Calculated properties

Calculations on v_Cl[0] in potassium thallium indium chloride (KTl2InCl4) (space group Imm2) (Cl-rich) with r2SCAN+rVV10 yield a formation enthalpy of 3.7 eV.
With DFT (r2SCAN), we obtain for v_Si[0] in CHA-type silica (Si-rich) a formation enthalpy of 15.0 eV.
Calculations on a neutral In vacancy in orthorhombic LaInO3 (space group Pnma) (In-rich) with DFT (r2SCAN) yield a formation enthalpy of 8.4 eV.
With r2SCAN+rVV10, we obtain for v_Cl[0] in thallium(I) chloride (space group Pm-3m) (Cl-rich) a formation enthalpy of 3.5 eV.
Calculations on a neutral Cd vacancy in Cs2CdS2 (space group Ibam) (Cd-rich) with r2SCAN+rVV10 yield a formation enthalpy of 3.4 eV.
With DFT (r2SCAN), we obtain for v_Al[0] in sinhalite (MgAlBO4) (Al-rich) a formation enthalpy of 11.2 eV.
Calculations on a neutral Se vacancy in K2AgVSe4 (space group Fddd) (Se-rich) with r2SCAN+rVV10 yield a formation enthalpy of 2.5 eV.
With r2SCAN+rVV10, we obtain for v_Ge[0] in Al2GeSe4 (space group P1) (Ge-rich) a formation enthalpy of 1.6 eV.
Calculations on a neutral Se vacancy in Cu3VSe4 (space group P-43m) (Se-rich) with DFT (r2SCAN) yield a formation enthalpy of 3.5 eV.
Calculations on a neutral O vacancy in rock-salt MnO (space group Fm-3m) (O-rich) with r2SCAN+U yield a formation enthalpy of 5.3 eV.
Calculations on v_O[0] in dolomite-type CaSn(BO3)2 (O-rich) with DFT (r2SCAN) yield a formation enthalpy of 5.5 eV.
Calculations on a neutral Zn vacancy in Pt3Cu2Zn (space group P-3m1) (Zn-rich) with DFT (r2SCAN) yield a formation enthalpy of 2.6 eV.
With DFT (r2SCAN), we obtain for v_Ti[0] in L12 TiPt3 (Ti-rich) a formation enthalpy of 2.7 eV.
Calculations on v_O[0] in ScAl(BO3)2 (space group R-3) (O-rich) with DFT (r2SCAN) yield a formation enthalpy of 7.0 eV.
Calculations on a neutral Si vacancy in Mg2SiO4 (space group Fd-3m) (Si-rich) with DFT (r2SCAN) yield a formation enthalpy of 15.7 eV.
Calculations on v_O[0] in strontium manganese iron oxide (Sr2MnFeO6) (space group P3m1) (O-rich) with r2SCAN+U yield a formation enthalpy of 1.5 eV.
Calculations on v_O[0] in neodymium gallium aluminum oxide (Nd2GaAlO6) (space group P21/c) (O-rich) with DFT (r2SCAN) yield a formation enthalpy of 6.1 eV.
With r2SCAN+U, we obtain for a neutral O vacancy in Sr2MnO4 (space group I4/mmm) (O-rich) a formation enthalpy of 2.4 eV.
Calculations on v_In[0] in sodium indium oxide (Na5InO4) (space group Pmmn) (In-rich) with DFT (r2SCAN) yield a formation enthalpy of 7.5 eV.
Calculations on a neutral Al vacancy in LiBe2AlSe4 (space group Pc) (Al-rich) with DFT (r2SCAN) yield a formation enthalpy of 5.5 eV.